| Compound | System | Functional | Remark | Core-level C 1s binding-energy shift (relative to C bonded to 2 H, N and C in gaseous SiH2(NEt2)2, after adding the adsorbate-free surface's work function) [eV] |
|---|---|---|---|---|
| Ru(0001), with a full layer of H in fcc hollows | C atom (in C8H23N2Si; bonded to 2 H, N and C; C-N 1.46 Å, C-C 1.52 Å; one of 2 alike) of reacted SiH2(NEt2)2 (turned into C8H23N2Si (with H from the slab, on Ru)), coverage 0.63 per nm² | RPBE ΔSCF on r2SCAN+rVV10 geometries | not checked against measurements; other products may be lower; the hole is probably overscreened in this small cell | -0.30 |